Calculated properties

Formula	Symmetry	System	Functional	Remark	Result
Ba4Sc4As3P	I4mm, tetragonal	-	MS-PBEl	doubtful: it includes the strain energy of another functional's geometry	energy of formation -0.98 eV per atom
NbPt	Pmma, orthorhombic	+1.8% shear strain between [010] and [001]	SG4	-	density of states within about 0.2 eV of the Fermi level 0.835 states/eV per atom; mean Fermi velocity 4.090 10⁵ m/s; energy relative to the unstrained cell 1.304 meV/atom; shear stress 1.467 GPa
AlNbPt2	P4/mmm, tetragonal	-	PET-OMAD-S (machine-learned potential)	-	bulk modulus 215 GPa
Hf6Mn3Ni2Ir	Immm, orthorhombic	-	PBEsol	-	bulk modulus 184 GPa